a single Cu adatom on Ru(0001) with In in a quarter of its top layer | PBEsol (remark: not checked against measurements; the added element's arrangement is assumed) | hopping barrier along the easiest diffusion direction: 0.634 eV
lone Cu adatom on an Ge-doped Cu(111) surface (1/4 of top-layer sites substituted) | RPBE (remark: not checked against measurements; the added element's arrangement is assumed) | hopping barrier along the easiest diffusion direction: 0.103 eV